First-principles data

Formula	Space group	System	Method	Remark	Result	observed
Pd4In3	R-3	aluminum substitutional on indium, 1 in 12	BEEF-vdW	-	density of states N(E) averaged over approximately E_F ± 0.4 eV 0.368 states/eV per atom	-
A15 Mo3Al	-	niobium substitutional on aluminum, 25% Nb	r2SCAN	doubtful: differences from other cells or methods may come from unequal k-meshes, smearings or other settings	density of states N(E) averaged over approximately E_F ± 0.4 eV 0.519 states/eV per atom	-
Ca2CuGe2	C2/m	-	PBEsol	-	density of states N(E) averaged over approximately E_F ± 0.4 eV 0.345 states/eV per atom	-
Ti2Ir2Co2ZnAl	P-4m2	neutral iridium antisite on the titanium site (site 2 of 2), 32-atom cell	BEEF-vdW	-	density of states N(E) averaged over approximately E_F ± 0.4 eV 0.498 states/eV per atom; electron spin polarization in an energy window around E_F 31.89 %; total magnetic moment per cell 5.23 Bohr magnetons; largest atomic spin magnetic moment 0.939 Bohr magnetons	-
Ba5Sr2Ca5	C2/m	potassium substitutional on strontium, 1 in 6	HSE06	-	density of states N(E) averaged over approximately E_F ± 0.4 eV 1.226 states/eV per atom	-
Hf2FeIr	P4/mmm	zinc substitutional on iron, 1 in 8	PBEsol	-	density of states N(E) averaged over approximately E_F ± 0.4 eV 0.618 states/eV per atom; electron spin polarization in an energy window around E_F 29.62 %; total magnetic moment per cell 5.141 Bohr magnetons; largest atomic spin magnetic moment 1.174 Bohr magnetons	-
Ca2MgNi2	C2/m	-	vdW-DF3-opt2	-	density of states N(E) averaged over approximately E_F ± 0.4 eV 0.486 states/eV per atom	-
La3Rh2In3	P31m	-	HSE06	-	density of states N(E) averaged over approximately E_F ± 0.4 eV 0.595 states/eV per atom	-
Ti4Al5	I4/mmm	neutral vacancy on the aluminum sublattice (next to 6 Al and 6 Ti), 27-atom cell	HSE06	-	density of states N(E) averaged over approximately E_F ± 0.4 eV 0.541 states/eV per atom	-
ScNiGa5	P4/mmm	-	r2SCAN	-	density of states N(E) averaged over approximately E_F ± 0.4 eV 0.329 states/eV per atom	-
CaScPt2Ga2	P-3m1	hafnium substitutional on scandium, 1 in 6	r2SCAN	-	density of states N(E) averaged over approximately E_F ± 0.4 eV 0.538 states/eV per atom	-
Sr2Ir4InSb3	C222	-	optB88-vdW	-	density of states N(E) averaged over approximately E_F ± 0.4 eV 0.575 states/eV per atom	-
Ba6IrPtAu2	R3	-	r2SCAN+D3(BJ)-ATM+SOC	-	density of states N(E) averaged over approximately E_F ± 0.4 eV 0.642 states/eV per atom	-
TaNb4VC3	P3m1	neutral interstitial tantalum, 36-atom cell	TM	-	density of states N(E) averaged over approximately E_F ± 0.4 eV 0.517 states/eV per atom	-
LaNiRhSn2	P4/nmm	neutral rhodium antisite on the nickel site, 30-atom cell	HSE06	-	density of states N(E) averaged over approximately E_F ± 0.4 eV 0.394 states/eV per atom	-
Mn3GeSn2	P6/mmm	magnesium substitutional on tin, 1 in 12	PBEsol	-	density of states N(E) averaged over approximately E_F ± 0.4 eV 0.803 states/eV per atom; electron spin polarization in an energy window around E_F 2.42 %; largest atomic spin magnetic moment 2.342 Bohr magnetons	-
Sr2Ir4SnSb3	P-4m2	-	optB88-vdW	-	density of states N(E) averaged over approximately E_F ± 0.4 eV 0.557 states/eV per atom	-
Ti2WRu	P4/mmm	neutral Ru-on-W antisite, 32-atom cell	HSE06	-	density of states N(E) averaged over approximately E_F ± 0.4 eV 0.587 states/eV per atom	-
GaAl2C	P63/mmc	Sn substituting for Al, 1 in 36	r2SCAN+D3(BJ)	-	density of states N(E) averaged over approximately E_F ± 0.4 eV 0.192 states/eV per atom	-
ordered NbW0.5Mo0.5Se4	P3m1	neutral vacancy on the selenium sublattice (site 4 of 8), 36-atom cell	r2SCAN	-	density of states N(E) averaged over approximately E_F ± 0.4 eV 0.406 states/eV per atom	-
Mo2CuAl9	P312	neutral vacancy on the aluminum sublattice (site 3 of 4), 36-atom cell	PBEsol	-	density of states N(E) averaged over approximately E_F ± 0.4 eV 0.519 states/eV per atom	-
MgFeCo3O8	R-3m	-	r2SCAN	-	density of states N(E) averaged over approximately E_F ± 0.4 eV 0.429 states/eV per atom; electron spin polarization in an energy window around E_F -23.14 %; largest atomic spin magnetic moment 3.845 Bohr magnetons	-
Mg9In2Sn	P4/mmm	neutral In vacancy, 24-atom cell	LDA	-	density of states N(E) averaged over approximately E_F ± 0.4 eV 0.389 states/eV per atom	-
LaZnIn	P6_3mc	cadmium substitutional on indium, 1 in 8	vdW-DF2	-	density of states N(E) averaged over approximately E_F ± 0.4 eV 0.628 states/eV per atom	-
Rh4NiAuGa2	P4/mmm	aluminum substitutional on gallium (next to 4 Ni and 8 Rh), 1 in 8	PBEsol	-	density of states N(E) averaged over approximately E_F ± 0.4 eV 1.030 states/eV per atom; electron spin polarization in an energy window around E_F -7.98 %; total magnetic moment per cell 6.08 Bohr magnetons; largest atomic spin magnetic moment 0.678 Bohr magnetons	-
HfTiPd	Pnma	-	PBEsol	-	density of states N(E) averaged over approximately E_F ± 0.4 eV 1.179 states/eV per atom	-
Ag2Zn2Sn	P4/mbm	gold substitutional on zinc, 1 in 12	r2SCAN+D3(BJ)-ATM+SOC	-	density of states N(E) averaged over approximately E_F ± 0.4 eV 0.276 states/eV per atom	-
tetrataenite (NiFe)	-	-	HSE06	-	density of states N(E) averaged over approximately E_F ± 0.4 eV 0.445 states/eV per atom; electron spin polarization in an energy window around E_F -52.94 %; largest atomic spin magnetic moment 3.132 Bohr magnetons	Fe0.5Ni0.5 (alloy, Fm-3m): ordered moment 2.54 μB (single crystal, for Fe, 300 K, disordered, neutron scattering)
BiIn2Sb3Te9	P1	neutral fluorine interstitial, 30-atom cell	LDA	-	density of states N(E) averaged over approximately E_F ± 0.4 eV 0.374 states/eV per atom	-
Ba3Ti2InO9	P-3m1	neutral vacancy on the titanium sublattice, 30-atom cell	MS0	-	density of states N(E) averaged over approximately E_F ± 0.4 eV 0.362 states/eV per atom; electron spin polarization in an energy window around E_F 1.88 %; total magnetic moment per cell 4.628 Bohr magnetons; largest atomic spin magnetic moment 0.855 Bohr magnetons	-
TiTa2B4	Immm	niobium substitutional on tantalum, 1 in 10	r2SCAN+SOC	-	density of states N(E) averaged over approximately E_F ± 0.4 eV 0.182 states/eV per atom	-
Ni2MoGe3	Pmc2_1	aluminum substitutional on germanium (next to 4 Mo and 2 Ni), 1 in 12	optB88-vdW	-	density of states N(E) averaged over approximately E_F ± 0.4 eV 0.349 states/eV per atom	-